Computed values

TiV3O8 (Pm), Cr substituting for V (site 1 of 3), 1 in 6 / DFT-r2SCAN / total spin magnetic moment of the cell: 7 μB / largest local magnetic moment (spin contribution): 2.274 μB
tetragonal Ge (germanium) (P4₃2₁2, #96), substitutional tungsten (site 1 of 2), 1 in 48 / DFT (LDA) (remark: doubtful: the moment doesn't fit the electron count, so bands are partly filled on this k-mesh) / total spin magnetic moment of the cell: 1.086 μB / largest local magnetic moment (spin contribution): 0.747 μB